Simulation summary

According to r²SCAN, the (102) facet of orthorhombic distrontium silicide has a surface energy γ of 0.69 J/m².

According to r²SCAN, the (100) surface of CaGa4 (I4/mmm) has a surface energy γ of 0.72 J/m².

According to r²SCAN, the (021) surface of Ba3SnO4 (P21/c) has a surface energy γ of 0.51 J/m².

According to r²SCAN, the (310) facet of Mo7W (Im-3m) has a surface energy γ of 3.47 J/m².

According to r²SCAN, the (11-2) facet of InMg2AgS4 (Cm) has a surface energy γ of 0.53 J/m².

At the r²SCAN level, the (021) surface of AgMg2F5 (Cmcm) shows a surface energy γ of 0.52 J/m².

According to r²SCAN, the (201) surface of Y4N3 (C2/m) has a surface energy γ of 1.30 J/m².

According to r2SCAN+U+rVV10, the (110) surface of NiV2O6 (P-1) has a surface energy γ of 0.77 J/m².